First-principles data

formula; symmetry; case; method; remark; result
CaAl2SiO6; #5; -; r²SCAN; -; "largest electro-optic tensor element rij 0.49 pm/V; maximum n³r 2.51 pm/V; maximum n³r/ε with ε along the applied field 0.30 pm/V"
MnP2O8; #15; -; r²SCAN+U; -; "average self-force constant of Mn 490 N/m; average self-force constant of P 954 N/m; average self-force constant of O 362 N/m"
MoRu7; #187; -; r²SCAN; -; "Tc (μ* = 0.10) 4.1 K; Tc (μ* = 0.16) 1.4 K"
In2Se2S; #12; -; r²SCAN with spin–orbit coupling; -; intrinsic Seebeck coefficient at 900 K with DOS scattering -829 uV/K
InCrF6; #148; -; r²SCAN+U; -; "average vibrational frequency of the indium atoms 182 cm^-1; average vibrational frequency of the chromium atoms 343 cm^-1; average vibrational frequency of the fluorine atoms 313 cm^-1"
MnO(SeO4); #15; absolute temperature 300 K; r²SCAN+U; -; "phononic part of the thermal conductivity 8.1 W/mK; isotopically pure lattice thermal conductivity 8.1 W/mK; lattice thermal conductivity at a grain size of 100 nm 5.7 W/mK; phononic thermal diffusivity 3.3 mm²/s; constant-volume heat capacity 2.45 MJ/(m³ K); heat-capacity-weighted anharmonic linewidth (% of frequency) 1.7"
ε-VO(PO4); Cc; -; r²SCAN; signs depend on the cell's orientation; "electronic contribution to the Pockels coefficient r33 3.89 pm/V; electronic contribution to the Pockels coefficient r11 4.20 pm/V; electronic contribution to the Pockels coefficient r51 1.09 pm/V; electronic contribution to the Pockels coefficient r42 0.81 pm/V; electronic contribution to the Pockels coefficient r31 -0.66 pm/V; electronic contribution to the Pockels coefficient r62 0.51 pm/V"
α-BP3N6; -; -; r²SCAN; -; "vibrational free energy F_vib at T = 50 K 126 meV atom⁻¹; vibrational free energy F_vib at T = 100 K 126 meV atom⁻¹; vibrational free energy F_vib at T = 200 K 123 meV atom⁻¹; vibrational free energy F_vib at T = 298 K 117 meV atom⁻¹; vibrational free energy F_vib at T = 600 K 74 meV atom⁻¹; vibrational free energy F_vib at T = 1000 K -31 meV atom⁻¹"